Within rev-vdW-DF2, SnGeO2 (No. 36) (pressure: 4.5 GPa) is found to have a mh* (harmonic average over directions) of 1.054 m₀. In5AlP6 (No. 8) (-2% [001] uniaxial strain) was studied in PBE+D3, where its mh* (harmonic average over directions) equals 0.181 m₀. zinc-blende AlAs (F-43m) (+1.5% uniaxial strain along [111]) was studied in DFT (PBE), where its mh* (harmonic average over directions) equals 0.221 m₀, its energy difference ΔE with respect to the unstrained lattice equals 1.979 meV per atom and its uniaxial normal stress (compression negative) equals 1.811 GPa. Ca4Se3Te (No. 8) was studied in DFT (PBE) (remark: doubtful), where its mh* (harmonic average over directions) equals 2.025 m₀. HgZn3Te4 (P3m1) was studied in PBE+D3, where its mh* (harmonic average over directions) equals 0.158 m₀. Within WC, Hf2GeSiO8 (No. 82) is found to have a mh* (harmonic average over directions) of 1.473 m₀. Within optB88-vdW, Zn4Te3Se (No. 215) is found to have a mh* (harmonic average over directions) of 0.183 m₀. Within DFT (PBEsol), γ-Bi2Sn2O7 (biaxially strained by +4.5% in the (001) plane, cell otherwise fixed) (remark: doubtful) is found to have a mh* (harmonic average over directions) of 3.545 m₀ and an energy difference ΔE with respect to the unstrained lattice of 58.02 meV per atom.